Computed values

formula  symmetry  case  theory  remark  result
LiK3SiO4  No. 14  -  DFT (r2SCAN)  -  modulus of elasticity in shear 19.8 GPa; tensile modulus 51 GPa
AlSI  No. 29  -  rev-vdW-DF2  -  magnetic moment 0.00 μB/atom
Cd2BiCl7  No. 4  -  HSE06+D3  -  theoretical E_g^dir 4.55 eV; mass density 3.84 g cm⁻³; E_hull (compound itself excluded from the hull) 58 meV/atom
Fe2Co2B  P4/nmm  -  DFT (r2SCAN)  -  formation energy from the elements -0.01 eV/atom
Ru2MnSe5  No. 36  -  r2SCAN+rVV10  -  formation energy from the elements -0.59 eV/atom
strontium peroxide (01-4)  No. 1  -  DFT (r2SCAN)  may be polar  surface energy σ 0.47 J/m^2
NbTi3C4  No. 65  -  PBEsol+DMFT at 600 K with a fixed double counting  -  magnetic-ion character at the poorer band edge in DMFT, set to 0 if gapless or if a wide band determines the gap 0.00 %
TiFe3O6  No. 8  -  r2SCAN+U  -  theoretical bandgap energy 0.54 eV
CdFe3Ba2As4  No. 129  -  DFT (r2SCAN)  -  formation energy from the elements -0.68 eV/atom
Cu2W5V3  No. 57  -  DFT (r2SCAN)  -  mass density 14.00 g cm⁻³; E_hull (compound itself excluded from the hull) 26 meV/atom; cohesion energy 6.21 eV/atom; total DOS at the Fermi energy 0.46 per eV per atom
HgTeO2F2  No. 63  -  DFT (r2SCAN)  -  mass density 6.72 g cm⁻³; E_hull (compound itself excluded from the hull) -8 meV/atom; cohesion energy 3.09 eV/atom
Nb2MgSi  No. 63  -  DFT (r2SCAN)  -  formation energy from the elements -0.15 eV/atom
SrBa3O3  No. 129  -  DFT (r2SCAN)  -  formation energy from the elements -2.39 eV/atom
TcW4  No. 166  -  DFT (r2SCAN)  -  theoretical bandgap energy 0.00 eV
tetragonal TlInSe2  I4/mcm  -  r2SCAN+rVV10  -  energy released on O2 uptake 3.80 eV per molecule; O2 uptake by weight in the first reaction step 5.0 %
PdLi15Te8  No. 132  double counting: fixed, bands: r2scan, kelvin: 600  r2SCAN+DMFT at 600 K with a fixed double counting, paramagnetic  -  theoretical paramagnetic-phase band gap from dynamical mean-field theory 0.0 eV; DMFT quasiparticle mass enhancement m*/m_b 1.10; DMFT-calculated electronic heat capacity coefficient per f.u. 5.9 mJ/(mol K²); largest PM-state long-lived site magnetic moment along one axis calculated with DMFT 0.10 Bohr magnetons; maximum root-mean-square z component of the instantaneous local moment in DMFT 0.70 Bohr magnetons